Calculated properties

When CaScTiPt2 [I-4m2] is calculated with r2SCAN meta-GGA, the intrinsic resistivity at 300 K is 47.8 μΩ-cm.
We ran r2SCAN meta-GGA on SrAgGe3 [#107] and found that its intrinsic resistivity at 300 K is 30.4 μΩ-cm.
When BaSr2Ca3 [P4/mmm] is calculated with DFT (PBEsol) (remark: doubtful), the intrinsic resistivity at 300 K is 87.0 μΩ-cm.
We ran r2SCAN meta-GGA on ZrTaTiSi6 [#3] and found that its intrinsic resistivity at 300 K is 14.2 μΩ-cm.